Calculated properties

r2SCAN ΔSCF on r2SCAN+rVV10 geometries gives a surface Cl atom (bonded to Al of the adsorbate; 2.4 Å above the adsorbate-free surface's top heavy atom) beside reacted AlMe2(OiPr) (split into C4H10AlClO (with Cl from the slab, with no bond to the surface) and CH3 (on Ge)) on chlorine-passivated Si<sub>0.5</sub>Ge<sub>0.5</sub>(100)-2×1 surface (one Cl on each dimer atom) (adsorbate coverage of 0.82 per nm²) (remark: its lab check passed, but had no case like this; one random arrangement of the alloy; other products may be lower) a Cl 2p3/2 core ionization energy (relative to the vacuum level of the surface with no adsorbate, calibrated using one experimental peak) of 204.45 eV.

HSE06-D3(BJ)//r2SCAN+rVV10 predicts that the reaction Ge-H* + ZrCl4 → Ge-Cl* + ZrHCl3 (ligand's swap with surface hydrogen) on H-covered Ge(100)-(2×1) at 1 ML (one H per dimer atom) (1.28 nm² slab cell) (remark: not checked against measurements) has an E<sub>a</sub> from the adsorbed state of 1.21 eV, an apparent activation energy (TS relative to the separated reactants) of 0.40 eV, a ΔE‡_rev (adsorbed products) of 0.15 eV and an effective energy barrier including the desorption step (largest climb from any state to any later state) of 2.08 eV.

r2SCAN ΔSCF on r2SCAN+rVV10 geometries predicts that an O atom (in C4H10GaO3; bonded to 2 O; accepting an H bond from O) of the adsorbed product of the step O-GaEt2* + O3 → O-GaEt(CH2CH2-OOOH)* (earlier: GaEt3 binds at O-H and loses Et as C2H6) on hydroxyl-terminated beta-Ga<sub>2</sub>O<sub>3</sub> (010) surface carrying 5.8 OH/nm² at terminal sites and 5.8 OH/nm² at bridging sites (adsorbate coverage of 0.73 per nm²) (remark: its lab check passed, but had no case like this; the product may have lower forms) has an initial-state part of BE(O 1s) − BE(substrate O 1s) of 3.68 eV.

r2SCAN on HSE06 geometries predicts that the Mg<sub>Al</sub>–Ca<sub>Al</sub> complex in alpha-alumina (R-3c, rhombohedral) (charge -1, spin 1/2, about C1 symmetry, nucleus: O with 2 Al at 1.85 to 1.92 Å, 1 Mg at 1.99 Å and 1 Ca at 2.12 Å, with the most spin) (remark: in a test radical the isotropic part was over 25% off the all-electron value) has an isotropic ¹⁷O hyperfine constant A<sub>iso</sub> of -89.8 MHz and an anisotropic ¹⁷O hyperfine coupling constant b (A∥ = a + 2b) of -77.2 MHz.

DFT (PBEsol) gives anatase-type TiO<sub>2</sub> with Ti-site co-doping by 1 Nd and 1 Ta per 16 formula units (most stable of the configurations tested, unstressed P1 structure, axes as in ideal anatase with a ≤ b, single-domain constant-strain values at 0 K) (remark: the same calculation in r2SCAN+rVV10 missed its lab check; functionals disagree on whether it's polar; seems to include a switch that may be irreversible; the cell is polar, so this may be a frozen ferroelectric's response) a large-signal permittivity along b over ±1 MV/cm of 83.6, an induced polarisation along the b axis at 1 MV/cm, in the stiffer sense of 4.86 μC/cm2, a stored energy density U under an electric field of 1 MV/cm in the less polarizable sense along b of 2.39 J/cm³, a field-induced polarization at 1 MV/cm along b in the softer sense of 9.76 μC/cm2 and a stored energy density at 1 MV/cm along the b axis for the softer field polarity of 2.70 J/cm³.

LDA on r2SCAN+rVV10 geometries gives N in place of O at the head-to-tail 90° domain wall on (101) in tetragonal PbTiO3 (charge -1, defect at (0, 0.5, 0.5) of the non-polar parent's cell, one defect per 89 Å² of wall) (remark: not checked against measurements; the periodic cell distorts the wall's potential step; uncorrected for its images' field, which can attract the wall) a binding energy of the defect to the domain wall, positive for attraction of 0.093 eV and a magnitude of the energy change of the defect from one domain to the other of 0.074 eV.

ωB97M-V/SMD//B3LYP-D4 with 12 explicit outer waters and a learned potential's vibrations gives the aqueous conversion of [Ru(C2H7NO)2(H2O)2]²⁺ (octahedral, singlet, ligand bound by 2 alcohol OH and 2 amine N, protonated at coordinated alcohol O ×2) to [Ru(C2H7NO)2(H2O)4]²⁺ (octahedral, singlet, ligand bound by 2 amine N, protonated at alcohol O ×2) (balanced by liquid water; ligand, in any protonation state: ethanolamine) (remark: not checked against measurements; unsure by about 10 kJ/mol) a standard Gibbs energy change at 25 °C of 18.0 kJ/mol.

LAK on r2SCAN geometries gives an In atom (bonded to 6 O; 3.83 Å from the defect) at an O vacancy holding one H (charge +1; as H on metal; the missing O was bonded to 1 In, 1 Ga and 1 Zn; nearest metals Ga at 1.8 Å, Zn at 2.0 Å, In at 2.2 Å, In at 3.3 Å and In at 3.7 Å) in In-Ga-Zn oxide (amorphous, 10:1:1 metal atomic ratio) (remark: such values missed their lab check, which had only other elements; a learned potential made the glass; the structure isn't a minimum in HSE06) a ¹¹⁵In quadrupole coupling C_Q (eQV_zz/h) of -319 MHz.